DFT results

Task: estimate the spin-polarised G0W0@r²SCAN result for Mg2VO3 in P-3m1 (start: r²SCAN).
Answer: G0W0 quasiparticle energy of the lowest unoccupied d level measured from EC (r2SCAN start) 0.98 eV

Q: What does r²SCAN+rVV10 give for cesium zinc telluride (Cs2ZnTe) in Fm-3m?
A: The G-modulus is 6 GPa and the elastic modulus (E) is 17 GPa.

Q: What does r²SCAN+U+rVV10 give for Cu5V2O10 in P21/c?
A: The total magnetic moment per atom is 0.00 Bohr magnetons per atom.

Q: What does r²SCAN+U give for CaVO2 in R-3m?
A: The G-modulus is 98 GPa and the elastic modulus (E) is 240 GPa.

Task: estimate the DFT-r2SCAN result for Rb2LiScF6 in Fm-3m.
Answer: heat of formation -3.60 eV/atom

Q: What does DFT-r2SCAN give for titanium tantalum carbide (TiTa2C2) in C2/c?
A: The calculated VBM–CBM gap is 0.00 eV.

Q: What does DFT-HSE06 give for barium silver oxide (Ba2AgO3) in Immm?
A: The ρ is 6.57 g/cm^3 and the signed distance to the hull of all other phases (positive above) is 3 meV per atom.

Task: estimate the DFT-r2SCAN result for calcium copper silicide (Ca2Cu3Si5) in Ibam.
Answer: average volume per atom 16.1 A^3/atom

Task: estimate the r²SCAN+rVV10 result for the (114) surface of MgBeTe2 in I-42d.
Answer: specific surface energy 0.65 J m-2

Task: estimate the DFT-HSE06 result for sulvanite (VCu3S4).
Answer: calculated minimum direct band gap 2.38 eV

Task: estimate the DFT-r2SCAN result for AgAlTeSe in I212121.
Answer: average volume per atom 27.6 A^3/atom

Task: estimate the SCAN result for Ba3As14 in P21/c.
Answer: calculated minimum direct band gap 1.48 eV

Q: What does r²SCAN with spin-orbit coupling give for pilsenite (Bi4Te3)?
A: The signed inversion gap at the r2SCAN level (positive if normal, negative if inverted) is -1.18 eV.

Task: estimate the DFT-r2SCAN result for strontium manganese oxide (SrMn4O8) in P2_1/c.
Answer: ρ 4.80 g/cm^3, signed distance to the hull of all other phases (positive above) 4 meV per atom and cohesion energy 5.17 eV/atom

Task: estimate the DFT-HSE06 result for ordered Sr0.5Ca0.5F2 in I4_1/amd.
Answer: calculated minimum direct band gap 9.17 eV

Task: estimate the DFT-r2SCAN result for intermetallic V2GaSn2 in Cmce.
Answer: maximum atomic magnetic moment μ_max 1.40 Bohr magnetons, magnetic polarization J 0.00 T, magnitude of the spin polarization at the Fermi level 0.00 % and energy of the lowest non-ferromagnetic order relative to the ferromagnetic state -40 meV per magnetic atom